{"formula": "cubic SnCuIrTi", "sg": "F-43m, no. 216", "xc": "r2SCAN shifted to the HSE06 gap", "direct absorption coefficient at 589 nm [per μm]": 94, "ideal solar cell efficiency for a 0.5 μm thick absorber with direct absorption only [%]": 14.3}
{"formula": "Na8SnP4", "sg": "Fd-3m", "xc": "r2SCAN shifted to the HSE06 gap", "direct absorption coefficient at 589 nm [per μm]": 7.4, "ideal solar cell efficiency for a 0.5 μm thick absorber with direct absorption only [%]": 31.4}
{"formula": "cubic Cu6GdNaO8", "sg": "Pm-3, no. 200", "xc": "r2SCAN shifted to the HSE06 gap", "direct absorption coefficient at 589 nm [per μm]": 0.00, "ideal solar cell efficiency for a 0.5 μm thick absorber with direct absorption only [%]": 9.5}
{"formula": "Fr2PuI6", "sg": "Fm-3m", "xc": "r2SCAN+rVV10 shifted to the HSE06 gap", "direct absorption coefficient at 589 nm [per μm]": 8.8, "ideal solar cell efficiency for a 0.5 μm thick absorber with direct absorption only [%]": 29.2}
{"formula": "cubic MoNp3K4O12", "sg": "Im-3m, no. 229", "xc": "r2SCAN shifted to the HSE06 gap", "direct absorption coefficient at 589 nm [per μm]": 0.00, "ideal solar cell efficiency for a 0.5 μm thick absorber with direct absorption only [%]": 13.3}
{"formula": "cubic OsRuTiSi", "sg": "F-43m, no. 216", "xc": "r2SCAN shifted to the HSE06 gap", "direct absorption coefficient at 589 nm [per μm]": 5.2, "ideal solar cell efficiency for a 0.5 μm thick absorber with direct absorption only [%]": 6.4}
{"formula": "cubic perovskite PbRbCl3", "sg": "Pm-3m, no. 221", "xc": "r2SCAN+rVV10 shifted to the HSE06 gap", "direct absorption coefficient at 589 nm [per μm]": 0.00, "ideal solar cell efficiency for a 0.5 μm thick absorber with direct absorption only [%]": 9.0}
{"formula": "Sr4As2Te", "sg": "Fd-3m", "xc": "r2SCAN+rVV10 shifted to the HSE06 gap", "direct absorption coefficient at 589 nm [per μm]": 0.21, "ideal solar cell efficiency for a 0.5 μm thick absorber with direct absorption only [%]": 8.6}
{"formula": "cubic IrScLiSb", "sg": "F-43m, no. 216", "xc": "r2SCAN shifted to the HSE06 gap", "direct absorption coefficient at 589 nm [per μm]": 16, "ideal solar cell efficiency for a 0.5 μm thick absorber with direct absorption only [%]": 27.6}
{"formula": "Rb2MoBr6", "sg": "Fm-3m", "xc": "r2SCAN+U+rVV10 shifted to the HSE06 gap", "direct absorption coefficient at 589 nm [per μm]": 9.1, "ideal solar cell efficiency for a 0.5 μm thick absorber with direct absorption only [%]": 15.9}
{"formula": "cubic IrKRb2O6", "sg": "Fm-3m, no. 225", "xc": "r2SCAN shifted to the HSE06 gap", "direct absorption coefficient at 589 nm [per μm]": 2.2, "ideal solar cell efficiency for a 0.5 μm thick absorber with direct absorption only [%]": 21.5}
{"formula": "cubic SnRa2", "sg": "Fm-3m, no. 225", "xc": "r2SCAN shifted to the HSE06 gap", "direct absorption coefficient at 589 nm [per μm]": 36, "ideal solar cell efficiency for a 0.5 μm thick absorber with direct absorption only [%]": 1.9}
{"formula": "orthorhombic SnFeRb2Br6", "sg": "Immm, no. 71", "xc": "r2SCAN+U+rVV10 shifted to the HSE06 gap", "direct absorption coefficient at 589 nm [per μm]": 0.00, "ideal solar cell efficiency for a 0.5 μm thick absorber with direct absorption only [%]": 7.8}
{"formula": "cubic Na3SbSe4", "xc": "r2SCAN+rVV10 shifted to the HSE06 gap", "direct absorption coefficient at 589 nm [per μm]": 0.039, "ideal solar cell efficiency for a 0.5 μm thick absorber with direct absorption only [%]": 9.8}
{"formula": "PtSbAs", "sg": "P213", "xc": "r2SCAN shifted to the HSE06 gap", "direct absorption coefficient at 589 nm [per μm]": 50, "ideal solar cell efficiency for a 0.5 μm thick absorber with direct absorption only [%]": 5.6}
{"formula": "cubic Hg3MgSe4", "sg": "P-43m, no. 215", "xc": "r2SCAN+rVV10 shifted to the HSE06 gap", "direct absorption coefficient at 589 nm [per μm]": 9.6, "ideal solar cell efficiency for a 0.5 μm thick absorber with direct absorption only [%]": 24.4}
{"formula": "cubic SnY2Se4", "sg": "Fd-3m, no. 227", "xc": "r2SCAN+rVV10 shifted to the HSE06 gap", "direct absorption coefficient at 589 nm [per μm]": 28, "ideal solar cell efficiency for a 0.5 μm thick absorber with direct absorption only [%]": 28.0}
{"formula": "cubic RuCsBr6", "sg": "F-43m, no. 216", "xc": "r2SCAN+rVV10 shifted to the HSE06 gap", "direct absorption coefficient at 589 nm [per μm]": 31, "ideal solar cell efficiency for a 0.5 μm thick absorber with direct absorption only [%]": 25.4}
{"formula": "cubic CrAgCs2I6", "sg": "Fm-3m, no. 225", "xc": "r2SCAN+U+rVV10 shifted to the HSE06 gap", "direct absorption coefficient at 589 nm [per μm]": 30, "ideal solar cell efficiency for a 0.5 μm thick absorber with direct absorption only [%]": 21.3}
{"formula": "Cd2Ru2O7", "sg": "Fd-3m", "xc": "r2SCAN shifted to the HSE06 gap", "direct absorption coefficient at 589 nm [per μm]": 23, "ideal solar cell efficiency for a 0.5 μm thick absorber with direct absorption only [%]": 25.8}
{"formula": "cubic RuBi12O20", "sg": "I23, no. 197", "xc": "r2SCAN shifted to the HSE06 gap", "direct absorption coefficient at 589 nm [per μm]": 0.95, "ideal solar cell efficiency for a 0.5 μm thick absorber with direct absorption only [%]": 19.8}
{"formula": "cubic ZrAg3CsSe4", "sg": "P-43m, no. 215", "xc": "r2SCAN+rVV10 shifted to the HSE06 gap", "direct absorption coefficient at 589 nm [per μm]": 0.00, "ideal solar cell efficiency for a 0.5 μm thick absorber with direct absorption only [%]": 3.8}
{"formula": "pyrochlore V2Lu2O7", "sg": "Fd-3m, no. 227", "xc": "r2SCAN+U shifted to the HSE06 gap", "direct absorption coefficient at 589 nm [per μm]": 0.00, "ideal solar cell efficiency for a 0.5 μm thick absorber with direct absorption only [%]": 6.5}
{"formula": "cubic CdDy2S4", "sg": "Fd-3m, no. 227", "xc": "r2SCAN+rVV10 shifted to the HSE06 gap", "direct absorption coefficient at 589 nm [per μm]": 0.63, "ideal solar cell efficiency for a 0.5 μm thick absorber with direct absorption only [%]": 12.9}
{"formula": "cubic IrAgCs2Cl6", "sg": "Fm-3m, no. 225", "xc": "r2SCAN+rVV10 shifted to the HSE06 gap", "direct absorption coefficient at 589 nm [per μm]": 0.00, "ideal solar cell efficiency for a 0.5 μm thick absorber with direct absorption only [%]": 3.0}
{"formula": "cubic PuFr2Br6", "sg": "Fm-3m, no. 225", "xc": "r2SCAN+rVV10 shifted to the HSE06 gap", "direct absorption coefficient at 589 nm [per μm]": 0.00, "ideal solar cell efficiency for a 0.5 μm thick absorber with direct absorption only [%]": 7.5}
{"formula": "Cd6NiO8", "sg": "Fm-3m", "xc": "r2SCAN+U shifted to the HSE06 gap", "direct absorption coefficient at 589 nm [per μm]": 0.081, "ideal solar cell efficiency for a 0.5 μm thick absorber with direct absorption only [%]": 10.1}
{"formula": "CsPaSe3", "sg": "Pm-3m", "xc": "r2SCAN+rVV10 shifted to the HSE06 gap", "direct absorption coefficient at 589 nm [per μm]": 28, "ideal solar cell efficiency for a 0.5 μm thick absorber with direct absorption only [%]": 30.7}
{"formula": "Cs2NaRhI6", "sg": "Fm-3m", "xc": "r2SCAN+rVV10 shifted to the HSE06 gap", "direct absorption coefficient at 589 nm [per μm]": 4.6, "ideal solar cell efficiency for a 0.5 μm thick absorber with direct absorption only [%]": 15.1}
{"formula": "Eu2OsH6", "sg": "Fm-3m", "xc": "r2SCAN shifted to the HSE06 gap", "direct absorption coefficient at 589 nm [per μm]": 0.00, "ideal solar cell efficiency for a 0.5 μm thick absorber with direct absorption only [%]": 18.6}
{"formula": "Zr6In2S", "sg": "Fm-3m", "xc": "r2SCAN shifted to the HSE06 gap", "remark": "The value of refractive_index_at_long_wavelengths lies beyond what a crystal can have, so it's doubtful", "direct absorption coefficient at 589 nm [per μm]": 51, "ideal solar cell efficiency for a 0.5 μm thick absorber with direct absorption only [%]": 0.4}
{"formula": "pyrochlore Mn2Sb2O7", "xc": "r2SCAN+U shifted to the HSE06 gap", "direct absorption coefficient at 589 nm [per μm]": 0.13, "ideal solar cell efficiency for a 0.5 μm thick absorber with direct absorption only [%]": 6.5}